Cr3NiP4O16 (space group Pm)
functional: r2SCAN
largest spin moment on one atom: 2.840 μB

SrCr2SnO6 (space group Amm2)
functional: PBE+U
largest spin moment on one atom: 2.800 μB

CuF2, 2D sheet
functional: rSCAN
largest spin moment on one atom: 0.766 μB

Na14MnFeO9 (space group P3)
functional: r2SCAN
largest spin moment on one atom: 4.390 μB

NaFeO2 (space group C2/m), (001) biaxial strain, ε = +1%
functional: r2SCAN
largest spin moment on one atom: 4.058 μB
lab value: unstrained NaFeO2 (β, Pna21): ordered moment 4.2 μB (for Fe, 290 K)

hedenbergite (CaFeSi2O6), uniaxial strain ∥ [001]: -1.5%
functional: PBEsol
largest spin moment on one atom: 3.585 μB
energy relative to the unstrained cell: 1.392 meV/atom
uniaxial stress, positive in tension: -2.539 GPa

ilmenite-type MnSnO3
functional: SCAN
largest spin moment on one atom: 4.510 μB

CsRbMnCl4 (space group I4mm), FM
functional: PW91
largest spin moment on one atom: 4.348 μB